DFT results

We ran r2SCAN molecular dynamics on the recoil ejection of TiO2 from the surface of initially bare TiN(100), then modified (N replaced by 2 O: 1.4 per nm²) (kick along the outward normal to the group TiO2 as a whole with ligands that it shared with its neighbours, which has 4 Ti-N and 4 O-Ti bonds to the surface and whose Ti lies 1.65 Å below the highest atom, 0.71 nm² cell at 0 K, one trajectory after a recoil of 13.15 eV) and found that its TiO2 displacement along the outward normal at t = 97.62 fs is 3.51 angstrom, its TiO2 displacement along the outward normal at t = 122.35 fs is 4.00 angstrom and its TiO2 displacement along the outward normal at t = 151.57 fs is 4.53 angstrom.